Calculated properties

clean (0001) surface of β-Si3N4, F atom (bonded to Si; the lower in binding energy of 2 such) of intact adsorbed SiF4, at a coverage of 0.67/nm²
functional: HSE06 ΔSCF on r2SCAN+rVV10 geometries
remark: its lab check passed, but had no case like this; the surface is metastable, as it has a lower form; partly dissociated, with a bond stretched by over 18%; at best metastable, as a reacted form is lower
F 1s core ionization energy (relative to the vacuum level of the surface with no adsorbate, calibrated using one experimental peak): 692.95 eV

monoclinic O2Zr, Ge_Zr-Al_Zr complex, charge 0, spin 1/2, about C1 symmetry, nucleus: Zr with 7 O at 2.03 to 2.29 Å, 2.21 Å from the atom with the most spin
functional: PBEsol on HSE06 geometries
remark: a lower, rearranged state exists
⁹¹Zr nuclear quadrupole coupling constant (NQCC): 31.0 MHz
integrated spin magnetization in the atom's Voronoi volume: -0.007 electrons

2H-WS2 (P63/mmc) with Sb on 2.08% of the S sites (7.7×10²⁰ cm⁻³), bulk layered crystal, periodic array of neutral dopants, at the undoped r2SCAN+rVV10 lattice, no spin-orbit coupling
functional: LAK on r2SCAN+rVV10 geometries
remark: not checked against measurements
free holes per dopant: 1

H_i near the a-La2O3/a-HfO2 interface, 1.2 Å from interface 1 in a-La2O3, bonded to 1 O for q = +1 and to 3 La for q = -1
functional: HSE06
remark: one site in one model; includes a wider rearrangement of the stack; the H stays a proton, with its electrons on the stack's own atoms; not converged with the cell's size; this method missed its lab check
effective correlation energy U (negative for negative-U behavior), charge state 0: -2.19 eV